DFT results

Crystal, Case, Functional, Remark, "E_t − E_V (-1/-2, o-Hf₀.₅Zr₀.₅O₂) [eV]", Transition level below conduction band of orthorhombic Hf0.5Zr0.5O2 (-1/-2) [eV], "ε(-1/-2) − E_VBM, a-SiO₂ [eV]", "Separation between the amorphous SiO₂ conduction-band edge and the -1/-2 trap level, E_C − E_t [eV]"
an O vacancy near the interface of orthorhombic Hf0.5Zr0.5O2(100) on amorphous SiO2, "5.9 Å into the orthorhombic Hf0.5Zr0.5O2 from interface 1, at a site bonded to 1 Hf + 2 Zr", HSE06 hybrid DFT, one site in one model; this method missed its lab check, 5.14, 0.43, 5.79, 1.69